Compound  Symmetry  Theory  Modulus of rigidity (G) [GPa]  Young's modulus [GPa]
Pd2Be3Si  R-3m  r2SCAN  85  220
Ge2AsSe  #166  PBEsol  28  74